First-principles data

Compound	System	Functional	Remark	Core-level C 1s binding energy (from the vacuum level of the adsorbate-free surface, calibrated to one measured line) [eV]
clean Ge(100)-p(2×2) with buckled dimers	C atom (in C2H5; bonded to 2 H and C, and to Ge of the surface) of reacted AlEt3 (split into C4H10Al (on Ge) and C2H5 (on Ge)), coverage 0.78 per nm²	PBEsol ΔSCF on r²SCAN+rVV10 geometries	its lab check passed, but had no case like this; other products may be lower	288.69